DFT results

formula & symmetry & case & theory & remark & result \\
\hline
CsZnInP2 & C2/m & (010) surface, 8.3 Å film & r²SCAN+D4+SOC & doubtful: it includes the strain energy of another functional's geometry & surface energy per unit area 0.6 J/m² \\
monoclinic La2NiAgZn(010) surface & No. 11 & 6.7 Å thick layer & DFT-PBEsol & - & electron work function 3.2 eV \\
orthorhombic Nb4W2Co8CuAg & No. 69 & - & DFT-PBEsol & - & ΔHf 0.0 eV/atom \\
tetragonal Cs2PbF2Cl2(100) surface & No. 139 & 7.3 Å thick layer & hybrid DFT (HSE06) & - & CBM depth below vacuum 1.2 eV \\
C49 hafnium disilicide & - & substitutional lead impurity at the silicon site (Pb_Si) (next to 4 Hf and 4 Si), 12.5% Pb substitution & DFT-PBEsol & doubtful: the k-mesh, or the interpolation on it, may be too coarse & near-Fermi-level density of states (DOS, window half-width ≈ 0.4 eV) 0.297 states/eV per atom \\
monoclinic Hf3Pd2Al7 & No. 12 & neutral missing hafnium atom (V_Hf) (16-fold site), pure-element reservoirs, 36-atom supercell & AM05 & doubtful: it includes the strain energy of another functional's geometry & formation enthalpy 3.8 eV \\
hexagonal Ti2PtNiAl2(11-20) surface & No. 187 & 4.3 Å thick layer & DFT (r2SCAN) & - & surface energy per unit area 2.0 J/m² \\
monoclinic CsTaSBr4(100) surface & No. 5 & 16.9 Å thick layer & DFT-PBEsol & - & E_vac − E_VBM 6.6 eV \\
monoclinic CaMnCl6 & No. 5 & - & HISS & - & effective mass of electrons 1.34 m_0 \\
rhombohedral LiSnS2(10-10) surface & No. 166 & 8.7 Å thick layer & DFT-PBEsol & - & CBM depth below vacuum 4.6 eV \\
Ca8Mg2Rh & - & thin film exposing the (001) face, film thickness ~13 Å, plane indexed on the ordered lattice, Sr replacing the outermost Ca atoms & hybrid DFT (HSE06) & - & theoretical Eg 0.0 eV \\
rhombohedral HfSnS2 & No. 166 & - & PET-MAD-S 1.6 (machine-learned potential) & - & volume 24 A^3/atom \\
tetragonal TiPd3(100) surface & No. 139 & 5.8 Å thick layer & r²SCAN+rVV10 & - & electron work function 4.6 eV \\
monoclinic Mg2Sn3O8 & No. 12 & - & hybrid DFT (HSE06) & - & volume 12 A^3/atom \\
Cd6SeTe5 & P1 & I substituting for Se, 1 in 4 & DFT (r2SCAN) & - & substitution energy 1.1 eV \\
hexagonal WMoIr3Co3 & No. 187 & - & PBEsol+DMFT & - & largest screened d-shell local moment in the paramagnetic phase 0.395 Bohr magnetons; max. d-shell μ_inst 1.767 Bohr magnetons \\
PbFCl-type lanthanum fluorosulfide & - & substitutional selenium impurity at the sulfur site (Se_S), 1 in every 8 substituted & hybrid DFT (HSE06) & - & a-axis lattice constant 4.053 Å; lattice constant c 7.011 Å; mean distance between the dopant and its 13 nearest neighbours 3.238 Å; relative change in volume per atom 1.054 % \\
MnP-type FeAs & Pnma & (001) surface, 8.9 Å film & DFT-PBEsol & not the ground state; doubtful & near-Fermi-level density of states (DOS, window half-width ≈ 0.2 eV) 1.019 states/eV per atom; electron spin polarization in an energy window around EF -38.83 %; largest atomic spin magnetic moment 1.903 Bohr magnetons \\
rhombohedral Ce3Rh2(10-11) surface & No. 148 & 13.4 Å thick layer & DFT-PBEsol & - & average nearest-neighbor distance 2.684 Å; film thickness (nucleus to nucleus) 11.66 Å; min. internuclear distance 2.541 Å \\
Sn2ZnO3 & Pmmn & - & DFT (LDA) & - & harmonic mean of the directional hole effective masses 0.581 m_0 \\
Sn3Sb6Te7Se5 & P1 & - & DFT (LDA) & doubtful: the gap is so narrow that the bands may be inverted & harmonic mean of the directional hole effective masses 0.235 m_0 \\
orthorhombic HfMnInS3 & No. 63 & neutral missing manganese atom (V_Mn), pure-element reservoirs, 36-atom supercell & hybrid DFT (HSE06) & not the ground state; doubtful: it includes the strain energy of another functional's geometry & formation enthalpy -0.1 eV \\
Zr3Pd4Ge2Si2 & C2/m & Sb substituting for Si, 1 in 6 & vdW-DF3-opt2 & - & near-Fermi-level density of states (DOS, window half-width ≈ 0.4 eV) 0.401 states/eV per atom \\
tetragonal BaMg4GeSi2 & No. 123 & neutral magnesium-on-silicon antisite (Mg_Si), supercell size: 32 atoms & DFT-PBEsol & - & near-Fermi-level density of states (DOS, window half-width ≈ 0.4 eV) 0.222 states/eV per atom \\
triclinic Ga2AlAsSb2 & No. 1 & - & HSE12 & - & absorption edge at α = 10 μm⁻¹ 2.284 eV; 589 nm reflectivity 34.89 %; refractive index at a wavelength of 589 nm 3.862; extinction coefficient κ (λ = 589 nm) 0.295; refractive index at a wavelength of 193 nm 1.221; extinction coefficient κ (λ = 193 nm) 2.839 \\
tetragonal Rb2HgGeSe4 & No. 82 & substitutional strontium impurity at the rubidium site (Sr_Rb) (8-fold site), 1 in every 8 substituted & DFT-PBEsol & - & a-axis lattice constant 7.811 Å; lattice constant c 8.269 Å; mean distance between the dopant and its 8 nearest neighbours 3.409 Å; relative change in volume per atom -0.260 % \\
tetragonal ScTi2Co3(110) surface & No. 123 & 8.4 Å thick layer & DFT (r2SCAN) & doubtful & electron work function 4.1 eV \\
La8Pt2Se2TeS3 & C2/m & - & DFT-PBEsol & - & theoretical Eg 0.0 eV \\
orthorhombic Si4C3Ge & No. 26 & - & hybrid DFT (HSE06) & - & ΔHf 0.1 eV/atom \\
tetragonal Pt3Cu(110) surface & No. 123 & 7.7 Å thick layer & vdW-DF2 & - & electron work function 5.8 eV \\
Mg5Zn3O8 & Pm & neutral O vacancy (site 6 of 8), 32-atom cell & DD-RSH-CAM & - & theoretical largest Eg near the Fermi energy 4.124 eV; theoretical occupied-unoccupied gap 4.124 eV \\
orthorhombic SrNi4P2(100) surface & No. 65 & 9.7 Å thick layer & DFT (r2SCAN) & - & near-Fermi-level density of states (DOS, window half-width ≈ 0.2 eV) 0.705 states/eV per atom \\